Computed values

| Crystal | Space group | Case | Theory | Remark | Result |
|---|---|---|---|---|---|
| AlB2-type uranium diboride | - | (10-11) surface plane, 11.0 Å thick | r2SCAN+D4+SOC | - | DOS near E_F (about ±0.2 eV) 1.141 states/eV per atom |
| vanadium rhodium carbide V2RhC | #160 | (11-20) surface plane, 8.5 Å thick | BEEF-vdW | - | DOS near E_F (about ±0.2 eV) 0.921 states/eV per atom |
| Ti2BN | Cmcm | (001) surface, 9.0 Å film | GGA-PBEsol | - | DOS near E_F (about ±0.2 eV) 0.451 states/eV per atom |
| hafnium silicide Hf3Si | #139 | (100) surface plane, 6.2 Å thick | r²SCAN | - | DOS near E_F (about ±0.2 eV) 1.122 states/eV per atom |
| gadolinium platinum silicide GdPtSi | - | (110)-oriented slab, approximately 7 Å thick, with Au on the outermost Pt sites | r²SCAN | - | DOS near E_F (about ±0.2 eV) 0.603 states/eV per atom; spin polarisation of the electronic states near the Fermi level 11.74 %; largest single-site spin moment (m_max) 6.876 μ_B |
| intermetallic Ba2In3Bi2 | #12 | (100) surface plane, 5.8 Å thick | optB88-vdW | - | DOS near E_F (about ±0.2 eV) 0.366 states/eV per atom |
| intermetallic BaZn2InSn | #129 | - | r²SCAN | - | DOS near E_F (about ±0.2 eV) 0.322 states/eV per atom |
| scandium manganese germanide ScMnGe | #129 | (001) surface plane, 13.4 Å thick | r²SCAN | - | DOS near E_F (about ±0.2 eV) 0.360 states/eV per atom; spin polarisation of the electronic states near the Fermi level -57.00 %; largest single-site spin moment (m_max) 3.905 μ_B |
| W2Pt3Pd | Pmm2 | - | vdW-DF2 | - | DOS near E_F (about ±0.2 eV) 0.580 states/eV per atom |
| calcium silver gallium sulfide CaAg2GaS4 | #121 | (100) surface plane, 16.9 Å thick | LDA | - | DOS near E_F (about ±0.2 eV) 0.334 states/eV per atom |
| WPtAu | P4/nmm | (100) surface, 4.2 Å film | HSEsol | doubtful | DOS near E_F (about ±0.2 eV) 0.400 states/eV per atom |
| tantalum niobium nitride TaNbN | #11 | - | HSE | - | DOS near E_F (about ±0.2 eV) 0.308 states/eV per atom |
| LaPtGeSi | #11 | (010) surface plane, 13.0 Å thick | r²SCAN | - | DOS near E_F (about ±0.2 eV) 0.413 states/eV per atom |
| VTaNbC3 | I4mm | - | GGA-PBEsol | - | DOS near E_F (about ±0.2 eV) 0.416 states/eV per atom |
| barium lanthanum oxide BaLa2O2 | #139 | (100) surface plane, 8.3 Å thick | AM05 | - | DOS near E_F (about ±0.2 eV) 0.965 states/eV per atom |
| intermetallic Hf2TaIr | #123 | (110) surface plane, 6.9 Å thick | HSE | doubtful | DOS near E_F (about ±0.2 eV) 0.939 states/eV per atom |
| intermetallic FeNi2 | #189 | (10-10) surface plane, 17.6 Å thick | r²SCAN | - | DOS near E_F (about ±0.2 eV) 0.900 states/eV per atom; spin polarisation of the electronic states near the Fermi level -68.40 %; largest single-site spin moment (m_max) 3.089 μ_B |
| lanthanum gallium aluminum germanide La2GaAl2Ge | #187 | (11-20) surface plane, 6.5 Å thick | optB88-vdW | - | DOS near E_F (about ±0.2 eV) 0.909 states/eV per atom |
| manganese iron hafnium silicide MnFeHfSi2 | #119 | - | r²SCAN | - | DOS near E_F (about ±0.2 eV) 0.434 states/eV per atom; spin polarisation of the electronic states near the Fermi level -16.47 %; largest single-site spin moment (m_max) 2.565 μ_B |
| intermetallic Fe2Co3 | - | (0001)-oriented slab, film thickness ~8 Å, {111}-oriented with respect to the parent cubic axes, Pd in place of the outermost Co | HSE | - | DOS near E_F (about ±0.2 eV) 0.306 states/eV per atom; spin polarisation of the electronic states near the Fermi level -17.50 %; largest single-site spin moment (m_max) 3.412 μ_B |
| AuAg8 | I4/mmm | (100) surface, 4.3 Å film | GGA-PBEsol | doubtful | DOS near E_F (about ±0.2 eV) 0.265 states/eV per atom |
| intermetallic InAl2 | #164 | (11-20) surface plane, 4.5 Å thick | r²SCAN | doubtful | DOS near E_F (about ±0.2 eV) 0.502 states/eV per atom |
| Fe2Ir | Cmcm | (001) surface, 6.0 Å film | r²SCAN | not the ground state | DOS near E_F (about ±0.2 eV) 0.883 states/eV per atom; spin polarisation of the electronic states near the Fermi level -13.11 %; largest single-site spin moment (m_max) 3.035 μ_B |
| Ti2SiAsTe2 | P-4m2 | - | LDA | - | DOS near E_F (about ±0.2 eV) 0.383 states/eV per atom; polycrystalline shear modulus in the Voigt-Reuss-Hill approximation 38.27 GPa; Young's modulus E in the Hill approximation 94.07 GPa; second-order elastic constant C11 184.8 GPa; second-order elastic constant C12 56.86 GPa; second-order elastic constant C13 27.93 GPa |
| Bi3Se3O | #176 | (0001) surface plane, 15.1 Å thick | HSE | - | DOS near E_F (about ±0.2 eV) 0.356 states/eV per atom |
| intermetallic VRh4Pt4 | #139 | (110) surface plane, 11.5 Å thick | r²SCAN | - | DOS near E_F (about ±0.2 eV) 0.970 states/eV per atom |
| HfTiAuCu | P4mm | (110) surface, 6.9 Å film | HSE | - | DOS near E_F (about ±0.2 eV) 0.453 states/eV per atom |
| LuPo | Fm-3m | (110) surface, 6.5 Å film | GGA-PBEsol | doubtful | DOS near E_F (about ±0.2 eV) 0.813 states/eV per atom |
| vanadium (V) | #229 | (111) surface plane, 16.2 Å thick | r2SCAN+D3(BJ) | - | DOS near E_F (about ±0.2 eV) 1.610 states/eV per atom |
| Zr2PdSe6 | C2/m | - | r²SCAN | - | DOS near E_F (about ±0.2 eV) 0.327 states/eV per atom |
| intermetallic Ru5Rh | #155 | (10-10) surface plane, 6.7 Å thick | r2SCAN+D3(BJ) | - | DOS near E_F (about ±0.2 eV) 1.298 states/eV per atom |
| CrRh2 | P63/mmc | (0001) surface, 12.7 Å film | GGA-PBEsol | - | DOS near E_F (about ±0.2 eV) 0.761 states/eV per atom |